Calculated properties

weberite-type La3TaO7 [Cmcm] was studied in r2SCANh, where its theoretical direct gap E$_{g}$^dir equals 4.98 eV, its theoretical fundamental gap including spin–orbit effects equals 4.83 eV, its density ρ equals 7.17 g/cc and its energy relative to competing phases equals -53 meV atom⁻¹. When it is measured, the band gap is 4.6 eV (orthorhombic weberite).
HgZn3Te4 [Pmn21] was studied in r2SCAN+rVV10, where its volume equals 29.6 Å^3/atom.
Within r2SCAN+rVV10, LiBi$_{3}$O$_{8}$ (0 1 0) [Cmmm] is found to have an ionization potential (IP) of 7.87 eV.
Sc$_{5}$Hg$_{2}$B$_{8}$ [R$\bar{3}$m] was studied in r2SCAN, where its density ρ equals 6.37 g/cc, its energy relative to competing phases equals 30 meV atom⁻¹, its cohesive energy E$_{c}$ equals 5.47 eV/atom and its electronic density of states at the Fermi level N(E$_{F}$) equals 0.44 per eV per atom.
Within r2SCAN+D4, GaSeBr [P3m1] is found to have a net spin moment of 0.00 μ_B/atom.
Within HSE06, NiAs-type BaO [P63/mmc] is found to have a volume of 20.4 Å^3/atom.
Within r2SCAN, Ir$_{9}$HgGa$_{8}$ [P4/nmm] is found to have a density ρ of 16.02 g/cc, an energy relative to competing phases of 42 meV atom⁻¹, a cohesive energy E$_{c}$ of 5.18 eV/atom and an electronic density of states at the Fermi level N(E$_{F}$) of 0.24 per eV per atom.
Ir$_{4}$Si$_{3}$As$_{2}$Te$_{3}$ [Pc] was studied in r2SCAN+rVV10, where its net spin moment equals 0.00 μ_B/atom.
Within RPBE, the (11-20) surface of ThMo6Se8 [R-3] is found to have a RPBE adsorption energy of CO of -1.04 eV.
La$_{3}$InTe$_{2}$ [Cmcm] was studied in r2SCAN+rVV10, where its density ρ equals 6.49 g/cc, its energy relative to competing phases equals 15 meV atom⁻¹, its cohesive energy E$_{c}$ equals 4.81 eV/atom and its electronic density of states at the Fermi level N(E$_{F}$) equals 0.70 per eV per atom.
Within HSE06, K2W7S16 [Pc] is found to have a theoretical band gap E$_{g}$ of 2.32 eV.
Within r2SCAN+rVV10, IrB$_{6}$O$_{12}$ [R$\bar{3}$] is found to have a volume of 11.6 Å^3/atom.